Computed values

rhombohedral Ag<sub>3</sub>AsSe<sub>3</sub> (R3c), (11-20) face, terminated by Ag over AgSe, from the bulk band edges by r2SCAN => ionization energy 4.82 eV